| Compound | Space group | Theory | MAE density [MJ/m³] | MCA energy [meV per magnetic atom] |
|---|---|---|---|---|
| TiMnIr6 | P4/mmm | r2SCAN + SOC | -6.05 | -4.3 |